Simulation summary

At the HSE06 ΔSCF on r²SCAN+rVV10 geometries level, an In atom (in C2H6In; bonded to 2 C, and to Br of the surface) of reacted InMe3 (split into C2H6BrIn (with Br from the slab, with no bond to the surface) and CH3 (on Si)) on Br–Si(100)(2×1) with one Si–Br bond per dimer atom (coverage 0.85 per nm²) (remark: not checked against measurements; other products may be lower) shows an In 3d5/2 binding energy shift relative to In bonded to 3 C in gas-phase trimethylindium of -0.59 eV.

According to PBEsol ΔSCF on r²SCAN+rVV10 geometries, a C atom (in C9H24N3Ti; bonded to 3 H and N; one of 3 alike) of the adsorbed product of the step O-H* + Ti(NEtMe)4 → O-Ti(NEtMe)3* + HNEtMe on surface-hydroxylated anatase TiO2(001) (4.7 OH_t/nm²) (coverage 0.78 per nm²) (remark: its lab check passed, but had no case like this; the real surface's full reconstruction is left out; the product may have lower forms) has an EB(C 1s) (adsorbate-free surface E_vac = 0, calibrated to one experimental line) of 290.38 eV.

According to r2SCAN, an O atom (bonded to 1 In and 3 Zn; 3.07 Å from the defect) at an O vacancy with one H 3.0 Å away (charge -1; as H on metal; the missing O was bonded to 1 In and 3 Zn; the metals nearest to the vacant site are Zn at 1.4 Å, Zn at 1.5 Å, In at 2.1 Å, Zn at 2.5 Å and Zn at 3.2 Å) in amorphous indium-zinc oxide (1:3 In:Zn) (remark: such values missed their lab check; a learned potential made the glass; it may ionize in a larger cell; metals trap two of the electrons, and in HSE06 such forms are almost never as stable as charge +1) has a nuclear quadrupole coupling constant C_Q of ¹⁷O of -1.30 MHz and an EFG asymmetry parameter η of 0.77.

According to DD-r²SCAN, the Ga_Si-N_C complex in 4H-silicon carbide (space group P6_3mc) (in its lowest form at each charge) (remark: not checked against measurements) has a defect relaxation volume for q = 0 of 1.4 Å3, a strain derivative of the formation energy in charge state 0 under tensile biaxial strain in the (001) plane of -34 meV/% and a dE_f/dε (uniaxial stress ∥ [100], tensile ε > 0, q = 0) of -14 meV/%.

According to r2SCAN, the Ge_Al-Vac_O complex in alpha-alumina (net spin 0 μB at charge +1 and 1 μB at charge 0) has an offset ΔQ of the potential energy curve minima for charge states +1 and 0 of 1.50 amu^½ Å and a maximum displacement of any atom between the q = +1 and q = 0 geometries of 0.15 Å.

At the PBEsol ΔSCF on HSE06 geometries level, a Si atom (bonded to 3 Si at 2.35 Å and 1 Ge at 2.39 Å; 2.4 Å from the defect's centre; 7.6 Å into the Si0.75Ge0.25 from the other interface) at interstitial H (charge -1; 7.8 Å into the Si0.75Ge0.25 from the interface) in a stack of pseudomorphic Si0.75Ge0.25 on Si(001) (remark: atoms' shifts narrowly missed their lab check; one small model of the interface; the frozen core made Si's shifts 12% too large in test molecules) shows a Si 2p core-level shift relative to the mean binding energy inside defect-free Si0.75Ge0.25 of -0.28 eV, an initial-state contribution to the Si 2p core-level shift relative to the mean line position inside defect-free Si0.75Ge0.25 of -0.27 eV and a screening part of ΔBE(Si 2p) vs. avg. BE inside defect-free Si0.75Ge0.25 of -0.01 eV.

According to HSE06, the Zr_Al defect in w-aluminum nitride (charge 0, spin 1/2, about Cs symmetry, nucleus: N with 3 Al at 1.85 to 1.87 Å and 1 Zr at 2.13 Å, 2.13 Å from the atom with the most spin) has an a_iso(¹⁴N) of -0.48 MHz, a ¹⁴N anisotropic hyperfine constant b (A∥ = a + 2b) of 2.11 MHz, a spin-up minus spin-down electron count in the atom's Voronoi cell of 0.054 electrons and a p-projected spin magnetization within the atom's PAW sphere of 0.012 electrons.

At the HSE06 on r²SCAN+rVV10 geometries level, monoclinic (P21/c) HfO2 with Sc on 3.12% of the cation sites and P on 3.12% of the cation sites (stress-free, one quasi-random Hf30ScPO64 cell) (remark: not checked against measurements) shows a computed bandgap (counting any defect levels) of 5.76 eV.

At the HSE06 level, the B_N defect in monoclinic ordered Sc0.125Al0.875N (space group Cm) (an ordered alloy, on the 2a site with 4 Al neighbours at a mean 1.94 Å) (remark: a further charge may be stable) shows a max. stable charge state q of 6 e.

According to ωB97M-V//ωB97X-D3(BJ), the gas-phase dissociative ionization e⁻ + Ti(CH2tBu)Cl3 → TiCl3⁺ + CH2tBu + 2 e⁻ (remark: not checked against measurements) has a thermochemical threshold Eth(0 K) of 11.21 eV.

According to r²SCAN+rVV10, a single W adatom on Ti(0001) under 1.5% of biaxial tension (remark: this method missed its lab check on metal adatoms; functionals disagree on its spin) has an adatom adsorption energy E_ads (gas-phase atom as zero, negative if bound) of -5.421 eV.

At the PBEsol on r²SCAN geometries level, the Ni_Al defect in cubic purple plague (space group Fm-3m) (rich limits set by the pure elements or spontaneous vacancies, ignoring other compounds) (remark: not checked against measurements) shows a defect formation energy of dissolved Ni, Au-rich chemical potentials, bulk Ni reference of 0.53 eV and a defect formation energy of dissolved Ni, Al-rich chemical potentials, bulk Ni reference of 1.20 eV.

According to r²SCAN+rVV10, the reaction Sn-O + CH3OH → Sn-OCH3 + H-O of one molecule with one Sn-O bond in amorphous phase of SnO2 (at one 2.09 Å bond picked for a low product, with the attacked Sn bonded to 6 O, and the leaving O to 3 Sn at angles of 106° and 124° to the bond, in the product) (remark: a learned potential made the glass; other bonds change too) has a separation between the Sn under attack and the departing O of 3.42 Å, a d(Sn–O) between the attacked atom and the O from the molecule of 2.10 Å, a distance d(O–H) between the molecule's O and the H being transferred of 3.08 Å and a distance between the leaving O and the transferred H of 1.09 Å.

At the r2SCAN level, an H atom (neighbours Ga at 1.52 Å (which has 4 O); nearest O at 2.35 and 2.52 Å) at an O vacancy with one H 2.5 Å away (charge 0; as H on metal; the missing O was bonded to 3 Ga; the metals nearest to the vacant site are Ga at 1.8 Å, Ga at 1.8 Å, Ga at 2.5 Å, Ga at 3.1 Å and Ga at 3.4 Å) in Ga2O3 (amorphous) (remark: a learned potential made the glass; this form is never the stable one in HSE06) shows a l = 0 component of the spin population in the atom's PAW augmentation sphere of 0.008 electrons.

According to binary-encounter-Bethe (BEB) theory on G0W0 levels//ωB97X-D3(BJ), gaseous Ir(MeCp)(cod) (name: (1,5-cyclooctadiene)(methylcyclopentadienyl)iridium) (remark: not checked against measurements) has an electron-impact TICS at 50 eV of 44.6 Å², an electron-impact TICS at 70 eV of 46.3 Å², an electron-impact TICS at 100 eV of 44.5 Å², an electron-impact TICS at 200 eV of 34.7 Å², an electron-impact TICS at 500 eV of 20.2 Å² and an electron-impact TICS at 1000 eV of 12.2 Å².

According to PBEsol, layered perovskite Sr4Ti3O10 (Ruddlesden-Popper type) with Ca occupying 2 of the Sr sites in every 2 formula units (lowest arrangement found, stress-free, space group Pc, the ideal Ruddlesden-Popper cell's axes a ≤ b, single domain at 0 K and fixed strain) (remark: the same calculation in r2SCAN+rVV10 missed its lab check; the Ruddlesden-Popper cell can't hold tilts that may lower it; the cell is polar, so this may be a frozen ferroelectric's response) has an isotropic average of the static dielectric tensor of 146, a static dielectric constant along a of 199, a static dielectric constant along b of 199 and a static relative permittivity along the c axis of 39.4.

At the PBE0-D3(BJ)/SMD//B3LYP-D4 with no outer waters level, the ligand-exchange equilibrium [TiO(H2O)5]²⁺ + C3H6O3 ⇌ [Ti(C3H5O3)(OH)(H2O)3]²⁺ + 2 H2O in water (ligand, in any protonation state: L-lactate) (remark: not checked against measurements, and ωB97M-V/SMD's mean absolute error on binding constants is 9.3 log units) shows a log Keq at 25 °C of 1.0.

At the DD-PBE0 level, H_O (one H on an O site) in amorphous In-Ga-Zn oxide with In:Ga:Zn = 4:1:1 (remark: a learned potential made the glass; not checked against measurements) shows a σ(ΔE) over sites per H for vacancy filling from H2(g), q_empty = 0, q_filled = +1, EF = E_CBM of 0.19 eV.

At the B3LYP-D4/C-PCM with 12 explicit outer waters level, [Cu(C6H18N4)]⁺(aq) (roughly tetrahedral, singlet, ligand bound by 4 amine N; ligand, in any protonation state: triethylenetetramine) shows an average bond distance between Cu and the amine N of the ligand of 2.151 Å, a count of donated hydrogen bonds to outer-sphere water of 1 and a number of H-bonds accepted from outer-shell waters of 0.00.

According to HSE06, the F_O-Sc_Hf complex in monoclinic hafnium oxide (space group P2_1/c) (charge +1, spin 1/2, on the O site with 3 Hf at a mean 2.08 Å, about C1 symmetry, nucleus: Sc with 6 O at 2.09 to 2.21 Å and 1 F at 2.19 Å, part of the defect, 2.16 Å from the atom with the most spin) (remark: transition-metal guests' couplings missed their lab check) has a smallest-magnitude principal value of the ⁴⁵Sc hyperfine tensor of -11.3 MHz, a scandium-45 principal hyperfine parameter of second-largest magnitude of -11.9 MHz, a principal ⁴⁵Sc hyperfine coupling constant (largest in magnitude) of -12.5 MHz and a ⁴⁵Sc hyperfine A_iso (core-polarization term) of 0.98 MHz.

At the r2SCAN level, N substituting for O near the a-Al2O3/a-InGaZn4O7 interface (2.3 Å into the amorphous Al2O3 from interface 1, at a site bonded to 4 Al, Fermi level at the VBM of amorphous InGaZn4O7, against N2 molecules and O2 molecules) (remark: one site in one model; includes a wider rearrangement of the stack; not converged with the cell's size; not checked against measurements) shows a formation energy (q = +5) of 2.37 eV, a formation energy (q = +4) of 1.90 eV and a formation energy (q = +3) of 2.89 eV.

At the DD-RSH-CAM level, the W_Ge defect in triclinic ordered GeSe0.25S0.75 (space group P-1) (an ordered alloy, on the 2i site with 3 S neighbours at a mean 2.44 Å) shows a nearest-neighbour W–S distance, charge state +1 of 2.42 Å, an off-center displacement of W (charge state +1) of 0.80 Å, a nearest-neighbour W–S distance, charge state 0 of 2.42 Å, an off-center displacement of W (charge state 0) of 0.85 Å, a nearest-neighbour W–S distance, charge state -1 of 2.42 Å and an off-center displacement of W (charge state -1) of 0.89 Å.

At the r²SCAN+rVV10 on r²SCAN geometries level, an excess Rh atom in non-crystalline Ga2O3 (mean over cells' lowest sites) (remark: not checked against measurements; a learned potential made the glass; charge or spin leaves the guest in some cells) shows a transition level ε(1+/0) measured from the VBM of 2.39 eV.

According to HSE06, manganese diffusing interstitially in cubic yttrium oxide (path: the lowest for long-range travel, charge +2) (remark: a rival form or path lies close; the supercell may bias an open shell's anisotropy; not checked against measurements) has a ΔP_min, lowest principal value of the transition-state elastic dipole tensor less the orientational average of the ground-state one (P > 0 for expansion) of -8.4 eV, a ΔP2 (ΔP1 ≤ ΔP2 ≤ ΔP3), principal values of the saddle-point elastic dipole minus the orientation-averaged ground-state dipole, positive = expansive of 2.1 eV and a ΔP_max, largest principal elastic dipole of the transition state after subtracting the orientation-averaged ground-state dipole (positive for dilatation of the crystal) of 4.4 eV.

At the optB88-vdW//rev-vdW-DF2 level, the surface step Ir(acac)(CO)2* → Ir(acac)(CO)* + CO* on H-precovered Ir(211) (5.5 H/nm²) (1.82 nm² cell, acac: acetylacetonate) (remark: the same calculation in rev-vdW-DF2 missed its lab check on clean surfaces' barriers; an adsorbed state may be short-lived) shows an activation energy (Ea) relative to the adsorbed reactant state of 0.00 eV.

According to r²SCAN on r²SCAN+rVV10 geometries, a wurtzite ZnO (10-10) slab model (space group P63mc, 6 cation layers, no substrate) (2×1 cell, bare, doped with 1 In for Zn and 1 N for O per 34 Å² cell, dopants in the second cation layer) (remark: not checked against measurements) has a solution energy (taking up bixbyite In2O3 and NH3 and giving off wurtzite ZnO and H2O) of 2.059 eV per In and a Δ(E_vac,near − E_vac,far) on doping (faces near to and far from the dopants) of 0.00 eV.

At the r2SCAN level, an O atom (bonded to 1 In, 1 Ga and 2 Zn; 3.37 Å from the defect) at an O vacancy (charge +2; the missing O was bonded to 2 Ga and 1 Zn; nearest metals Ga at 1.9 Å, Zn at 2.1 Å, Ga at 2.6 Å, Ga at 3.4 Å and Ga at 3.4 Å) in amorphous phase of In-Ga-Zn-O with 1:4:1 cation stoichiometry (remark: not checked against measurements; a learned potential made the glass; includes a lasting rearrangement of the glass; without the cell's charged background, about 0.2 eV higher per unit of positive charge; with the core hole its sign may differ) shows an O 1s binding energy shift in the initial-state approximation, relative to the O mean in the pristine film of -0.16 eV and an initial-state chemical shift of the O 1s XPS binding energy from the same atom's defect-free value of 0.21 eV.

According to DD-RSH-CAM, the Cl_Te defect in zinc-blende cadmium telluride (remark: a charge may not be stable; a further charge may be stable; this method missed its lab check) has a max. stable charge state q of 1 e and a lowest charge state that is stable of -1 e.

According to rev-vdW-DF2, PF3_ads → PF2_ads + F_ads on aluminum-terminated Ni2Al3(10-11) (remark: this method missed its lab check; an adsorbate has partly split; no saddle, as the path falls straight to the products; further bonds break past the saddle) has a forward barrier on the proposed reaction coordinate, measured from the adsorbed reactant of 0.00 eV.

At the r2SCAN level, O vacancy with added H near the amorphous HfO2/amorphous SiO2 interface (2.7 Å into the amorphous HfO2 from interface 1) (remark: one site in one model; includes a wider rearrangement of the stack; a lower structure may be missing; the passivant doesn't stay bonded at the defect; a nearby site is lower; a lower state of another sort isn't counted; not checked against measurements) shows an Eb (positive if bound) vs. interstitial H 3.8 Å into amorphous HfO2, EF at the valence band maximum of amorphous HfO2 of -0.89 eV.

At the LAK on r²SCAN geometries level, Cl-doped cubic SrTiO3 (Pm-3m) with 1.23% of the O sites substituted (6.2×10²⁰ cm⁻³) (periodic array of neutral dopants, at the undoped r2SCAN lattice, no spin-orbit coupling) (remark: the same calculation in HSE06 missed its lab check; forms that distort the whole host were lower) shows a m*e,opt of the undoped host in the RBA at matched carrier density of 0.748 m_e and an unscreened plasma frequency ħω_p (rigid-band model of the undoped host, same electron density) of 1.07 eV.

According to r2SCAN, a Ga atom (bonded to 4 O; 3.70 Å from the defect) at an O vacancy holding one H (charge +1; as H on metal; the missing O was bonded to 1 In and 2 Ga; nearest metals Ga at 1.6 Å, In at 2.1 Å, Ga at 2.1 Å, In at 3.5 Å and Ga at 3.7 Å) in amorphous In-Ga oxide (In:Ga = 1:1) (remark: such values missed their lab check; a learned potential made the glass) has a ⁷¹Ga quadrupole coupling C_Q (eQV_zz/h) of 32.0 MHz and an EFG asymmetry parameter η of 0.20.